Task: estimate the DD-r²SCAN result for the point defect Pt$_\text{i}$ in alpha-aluminum(III) oxide (R$\bar{3}$c) (net spin 0 μB at charge +2 and 1 μB at charge +1) (remark: such barriers missed their lab check, and real ones can be far lower).
Answer: Marcus barrier for electron capture in charge state +2 1.32 eV, classical activation energy for hole capture at charge +1, from the CC diagram 1.50 eV and non-radiative hole-capture barrier by Marcus theory, starting from charge state +1 0.88 eV